Compound, Symmetry, Case, Theory, Remark, Result
WNb₃C₂N₂, Pm, -, LAK, -, density of states within about 0.2 eV of the Fermi level 0.365 states/eV per atom
TaWTi2Si4, Pmm2, +1% biaxial strain in the (100) plane, PBEsol, -, "density of states within about 0.2 eV of the Fermi level 0.484 states/eV per atom; energy relative to the unstrained cell 2.397 meV/atom; mean in-plane stress, positive in tension 2.439 GPa"
Nb2MoReSeS7, -, sheet, GFN1-xTB (tight binding), -, density of states within about 0.2 eV of the Fermi level 0.473 states/eV per atom
YZnNi₄, Cmmm, -, r²SCAN, -, density of states within about 0.2 eV of the Fermi level 0.624 states/eV per atom
AlB₂, P6/mmm, (0001) plane strained biaxially by -4.5%, PBEsol, -, "density of states within about 0.2 eV of the Fermi level 0.125 states/eV per atom; energy relative to the unstrained cell 77.08 meV/atom; mean in-plane stress, positive in tension -34.86 GPa"
ordered CdSe₀.₅Te₀.₅, R3̄m, -, PBE, -, density of states within about 0.2 eV of the Fermi level 0.322 states/eV per atom; mean Fermi velocity 4.396 10⁵ m/s
AuIn2, Fm-3m, -, LDA, -, density of states within about 0.2 eV of the Fermi level 0.337 states/eV per atom; mean Fermi velocity 11.80 10⁵ m/s; shear modulus (Hill average) 23.15 GPa; Young's modulus (Hill average) 63.78 GPa; elastic constant C11 112.7 GPa; elastic constant C12 73.67 GPa
Fe₂PdPt₃Ni₂, Cmmm, -, WC, -, density of states within about 0.2 eV of the Fermi level 0.889 states/eV per atom; spin polarisation near the Fermi level -51.90 %; largest spin moment on one atom 3.110 μB
Ru₃Ir, P3̄m1, (112̄0) plane strained biaxially by +1%, vdW-DF-cx, -, density of states within about 0.2 eV of the Fermi level 0.863 states/eV per atom
NbP, P6̄m2, (0001) plane strained biaxially by -0.75%, WC, -, density of states within about 0.2 eV of the Fermi level 0.236 states/eV per atom; mean Fermi velocity 3.081 10⁵ m/s
In₂AlN₂As, P3m1, -, PBEsol, -, density of states within about 0.2 eV of the Fermi level 0.256 states/eV per atom
RuCoNi₂, Cc, [100] axis strained uniaxially by +1.2%, r²SCAN, -, density of states within about 0.2 eV of the Fermi level 1.060 states/eV per atom; spin polarisation near the Fermi level -41.09 %; largest spin moment on one atom 1.984 μB
Ti₄CN₃, Cmmm, (100) plane strained biaxially by -1%, PW91, -, density of states within about 0.2 eV of the Fermi level 0.363 states/eV per atom
Fe₃GaN, Pm3̄m, -, WC, "doubtful: a missing or small moment may come from starting with too little spin, or none", density of states within about 0.2 eV of the Fermi level 1.018 states/eV per atom
1T-VTe₂, P3̄m1, cell parameters taken from PtTe₂, PBE, -, density of states within about 0.2 eV of the Fermi level 1.328 states/eV per atom; spin polarisation near the Fermi level 67.26 %; largest spin moment on one atom 1.595 μB
ordered Zr₀.₅Ti₀.₅Si₂, F222, "under uniaxial strain of +3% in the [001] direction, other dimensions fixed", PBEsol, -, "density of states within about 0.2 eV of the Fermi level 0.371 states/eV per atom; energy relative to the unstrained cell 15.83 meV/atom; uniaxial stress, positive in tension 10.53 GPa"
SnGeSi, P3m1, -2.4% uniaxial strain along [0001], revPBE, -, density of states within about 0.2 eV of the Fermi level 0.037 states/eV per atom
In₂GaP₂Sb, I4mm, -, SCAN, -, density of states within about 0.2 eV of the Fermi level 0.512 states/eV per atom
AlSb2BiTe5, P3m1, -, r2SCAN+rVV10, doubtful, density of states within about 0.2 eV of the Fermi level 0.128 states/eV per atom
CuSn₃O₄, P4mm, "(001)-plane biaxial strain: +1.6%, cell clamped out of plane", PBE+D3(BJ), -, "density of states within about 0.2 eV of the Fermi level 0.233 states/eV per atom; energy relative to the unstrained cell 4.897 meV/atom; mean in-plane stress, positive in tension 3.166 GPa"
Zr₂CTl MAX phase, -, cell parameters taken from Zr₂CSn, PBEsol, -, density of states within about 0.2 eV of the Fermi level 0.312 states/eV per atom; shear modulus (Hill average) 89.23 GPa; Young's modulus (Hill average) 222.7 GPa; elastic constant C11 281.1 GPa; elastic constant C12 83.97 GPa; elastic constant C13 83.16 GPa
MnVAsSb, P3m1, -, r²SCAN, -, density of states within about 0.2 eV of the Fermi level 0.551 states/eV per atom; mean Fermi velocity 3.149 10⁵ m/s; spin polarisation near the Fermi level 20.50 %; largest spin moment on one atom 3.182 μB
TiHfCN, P4/mmm, +1% biaxial strain in the (001) plane, AM05, -, density of states within about 0.2 eV of the Fermi level 0.282 states/eV per atom; mean Fermi velocity 6.912 10⁵ m/s
ordered InAs₀.₅Sb₀.₅, P4/mmm, -, PBEsol, -, density of states within about 0.2 eV of the Fermi level 0.585 states/eV per atom; mean Fermi velocity 7.933 10⁵ m/s